First-principles data

K2PbSSe [P-1], Te substituting for Se, 1 in 6 by GAM -> theoretical widest gap near the Fermi level 1.191 eV, theoretical gap between filled and empty levels 1.191 eV
ordered InP0.5As0.375Sb0.125 [P3m1], In_P (q = 0) center (site 4 of 4), 48-atom supercell by r²SCAN -> mean outward shift of the defect site's first shell of neighbours 0.157 Å, largest shift of a host atom 0.218 Å
Cu3Ag5 [I4mm] by r²SCAN -> volume 15 Å³ per atom
AlCu5Co (11-20) surface [R3m], t_film = 3.8 Å by PBEsol (remark: doubtful) -> density of states within about 0.2 eV of the Fermi level 0.651 states/eV per atom
Ga2CuRh4Mn [P4/mmm], V_Ga (q = 0) center (site 1 of 2), vs. pure elements, 32 atoms/cell by r²SCAN (remark: not the ground state) -> formation energy 4.0 eV
UO2Br [Cmcm], sheet, 1 layer by LDA+U+SOC (remark: doubtful) -> electron affinity 5.9 eV
AgAsS (001) surface [Pnma], t_film = 11.8 Å by PBEsol -> work function 4.7 eV
Co2C (110) surface [Pnnm], t_film = 6.1 Å by PBEsol+DMFT -> largest lasting moment of a d shell in the paramagnet 0.853 μB, largest instantaneous moment of a d shell 1.553 μB, mass enhancement of the quasiparticles 2.013